Computed values

atomic F adsorbed on Ir(111), with a quarter layer of O in fcc hollows (2×2), coverage of 0.98 × 10¹⁴ cm⁻² by vdW-DF2 => minimum F-Ir distance between adsorbate F and surface Ir 2.00 Å